First-principles data

At the r2SCAN meta-GGA level, Fe₂AsS₃ [Pm, No. 6] shows a formation energy of -0.41 eV per atom.
According to HSE06 hybrid DFT, olivine-type LiMgAsO₄ has a net magnetization of 0.00 μ_B/atom.
According to RPBE, Ir₄ZnB₃(001) [Pmmm, No. 47] (remark: on (001), C next to Zn, H to Ir and Zn) has a RPBE energy barrier for dissociative chemisorption of CH₄(g) of 1.86 eV and a RPBE transition-state energy for CH₄ dissociation of 1.86 eV.
According to r2SCAN meta-GGA, SrMg₂Pd(041) [Cmcm, No. 63] has a workfunction of 3.00 eV.
According to r2SCAN meta-GGA, TlMo6S8 [R-3] has a volume per atom of 19.7 Å³ per atom.
According to r2SCAN+rVV10, CdZn₄S₅ [R3m, No. 160] has a volume per atom of 20.4 Å³ per atom.
At the DD-r2SCANH with spin-orbit coupling level, Mg₃Hg₂Se₅ [I4̄m2, No. 119] shows a calculated electronic band gap of 1.69 eV.
At the r2SCAN meta-GGA level, Al₄GeS₄ [Pa3̄, No. 205] shows a net magnetization of 0.00 μ_B/atom.
At the r2SCAN meta-GGA level, the (110) surface of pyrochlore Lu2V2O7 [Fd-3m] shows a surface energy γ of 1.14 J/m².
According to r2SCAN meta-GGA, Pb₄SnTeS₄ [R3m, No. 160] has a volume per atom of 27.7 Å³ per atom.
At the G0W0 with spin-orbit coupling level, KAg2SbS4 [I-42m] shows a calculated electronic band gap of 1.37 eV.
According to r2SCAN meta-GGA, RbSr₂BiO₅ [Pnma, No. 62] has a density of 5.74 g/cc, an E_hull (compound itself excluded from the hull) of 28 meV/atom and an atomisation energy per atom of 4.38 eV per atom.
According to r2SCAN meta-GGA, La₃Co₂B₂N₃ [I4/mmm, No. 139] has a net magnetization of 0.00 μ_B/atom.
According to r2SCAN meta-GGA, MgInGaO₄(110) [Imma, No. 74] has an ionization energy of 6.00 eV.
According to r2SCAN, of the electrons alone, at long wavelengths, Ba₂ZnTeO₆ [Fm3̄m, No. 225] has a real part of the refractive index of 2.064 and an optical birefringence of 0.000.
According to HSE06 hybrid DFT, Ga2Si2O7 [P21/c] has a calculated minimum vertical gap between the valence and conduction bands of 5.92 eV.